DFT results

a-SiO2 with a surface OH coverage of 4.1 per nm², reaction O-H* + HfCpCl3 → O-Hf(C5H5)Cl2* + HCl (HfCpCl3 = trichloro(cyclopentadienyl)hafnium) at a full inhibitor layer of acetic acid (bound by AcOH + OH* → C2H3O2* + H2O; 3.4 per nm²), less one molecule per cell,, in-plane cell area 1.45 nm² | HSE06-D3(BJ)//r²SCAN+rVV10 (remark: not checked against measurements; one patch of a glass that a learned potential made; the slab has a lower form) | ΔETS (vs. separated reactants) -0.24 eV | energy barrier with respect to the adsorbed state 0.72 eV | inhibitor-induced shift in transition-state energy (inhibited minus uninhibited surface, each at its best site) 0.27 eV | reaction energy before product desorption, relative to the separated reactants -0.57 eV | ΔEr for non-interacting reactants going to non-interacting products -0.19 eV